First-principles data

reaction Ir(EtCp)(CO)2* → Ir(CO)2* + (EtCp)* on Ir(111) precovered with 7.4 O per nm², 1.61 nm² cell; rev-vdW-DF2; dTS(Ir-C), breaking bond: 2.57 angstrom; absolute value of the transition-state imaginary frequency, frozen slab: 163 1/cm; net QTAIM charge on the adsorbate in the transition state: 0.28 e; ZPE correction to the forward barrier: -0.05 eV